Calculated properties

When the gas-phase reaction Sn(NMe2)3(OH) → Sn(NMe2)3 + OH is calculated with CCSD(T)//PBE0-D3(BJ) (remark: not checked against measurements), the BDE at 298 K is 364.4 kJ/mol. When a two-atom system of uncharged Sr and Mo in free space (ΔE = E_pair − ΣE_atom, lowest electronic state identified) is calculated with scalar-relativistic LDA (remark: not checked against measurements), the interatomic potential at 0.8 Å is 487.0 eV, the interatomic potential at 0.9 Å is 307.0 eV, the interatomic potential at 1 Å is 194.6 eV, the interatomic potential at 1.1 Å is 123.6 eV, the interatomic potential at 1.2 Å is 79.22 eV and the interatomic potential at 1.3 Å is 51.15 eV. When regular In-O bond near the a-Al₂O₃/a-InGaZnO₄ interface (2.0 Å into the amorphous InGaZnO4 from interface 1, total charge 0, reaction: among the atoms of In-O + HF, a step that breaks In-O, In-O, In-O, In-O, Zn-O, O-Al and O-H and forms In-O, In-O, In-F, In-O, O-Al, O-Al and O-H) is calculated with r²SCAN + harmonic transition-state theory (remark: one path at one site in one model; a more direct path may be much lower; only H's modes are counted; no tunnelling; not checked against measurements), the kf,H/kf,D at 125 °C is 1.8, the kf,H/kf,D at 400 °C is 1.5, the factor by which the reverse reaction is faster with hydrogen than with deuterium at 125 °C is 1.9 and the factor by which the reverse reaction is faster with hydrogen than with deuterium at 400 °C is 1.6. We ran rev-vdW-DF2 on the transition state for diffusion of O into the Si-terminated tetragonal WSi2(112) surface (1.2 O atoms/nm², between its most stable site on the surface and that up to 2.15 Å deep) and found that its O vib. freq. (fixed host, lower of 2 modes ⊥ to path) is 293 cm⁻¹ and its ν⊥(O) (higher of two modes perpendicular to the path, fixed host) is 504 cm⁻¹. When tungsten interstitial migration in Ta₄N₃ [I4/mmm, tetragonal] (ordered alloy) is calculated with r2SCAN meta-GGA, the QB(W, TS) from Bader charge analysis is -0.05 e, the local magnetic moment on W in the transition state is 0.0 μB, the relaxation volume ΔV_rel at the transition state is 25.8 Å^3, the d_min(W-N) at the TS is 2.20 Å and the d_min(W-Ta) at the TS is 2.36 Å. We ran ωB97M-V/SMD//B3LYP-D4 on Si-O bond breaking by HCl(aq) in SiO₂ modeled as a Si(OSiH₃)₂(OH)-OSiH₃ cluster (3 more waters included explicitly, 1 mol dm⁻³ etchant with its components already associated, proceeds directly with no adduct) (remark: this method missed its lab check) and found that its electronic energy change on forming the reactant complex from the isolated reactants is -42.0 kJ/mol, its electronic energy of the transition state relative to the separated reactants (Si-Cl forms, Si-O breaks and 2 H transfers) is 31.0 kJ/mol and its electronic energy change from the isolated reactants to the product complex is 6.3 kJ/mol. We ran harmonic transition-state theory on rev-vdW-DF2 on the reaction cyclo[C(CH(CH2)(CH3))CHCC(CH3)(O)CHCH]* → cyclo[C(CH(CH2)2)CHCC(CH3)(O)CHCH]* + H* on Ru(10-15) (remark: this method missed its lab check on barriers) and found that its log10(k1/s⁻¹), forward step, T = 200 °C is 5.6, its log10(k1/s⁻¹), forward step, T = 300 °C is 6.8, its log10(k1/s⁻¹), forward step, T = 400 °C is 7.7 and its log10 kb (s⁻¹ per site, unit coverages) at 300 °C is 6.4. We ran PBEsol on HSE06 geometries on Ag on Ga's site in InGaZnO4 [P2/m] (Ga and Zn ordered in rows, charge -1, spin 1/2, about Cs symmetry, nucleus: In with 6 O at 2.16 to 2.23 Å, 3.68 Å from the atom with the most spin) (remark: the isotropic part lacks core polarization) and found that its isotropic hyperfine coupling constant a_iso for ¹¹⁵In is -14.2 MHz and its anisotropic ¹¹⁵In hyperfine interaction constant b (A∥ = a + 2b) is 0.94 MHz.